First-principles data

Co(Me-amd)2 adsorbed on Co/Si-terminated CoSi(100) precovered with 5.1 CH3 per nm², 1.56 nm² cell, Me-amd: N,N'-dimethylacetamidinate
functional: rev-vdW-DF2
shortest adsorbate-to-substrate Co–Si bond distance: 2.21 Å
minimum Co-Co bond length between adsorbate and surface: 2.46 Å
shortest adsorbate-to-substrate N–Co bond distance: 1.98 Å
shortest adsorbate-to-substrate N–Si bond distance: 1.89 Å
longest Co-N bond length in the adsorbate: 2.15 Å
longest C-N bond length in the adsorbate: 1.48 Å